First-principles data

Crystal  Case  Method  Remark  Longitudinal force constant Φ_L(Pt–Si) for the 4 Si atoms nearest to Pt [eV/Å²]
zinc-blende Ge₀.₅Si₀.₅  Pt_Ge, ordered structure, neutral charge state  DFT-PBEsol  rough, as its electronic state depends on the k-points; rough, as an atom is too loosely held to be harmonic; the force constants are rough  8.9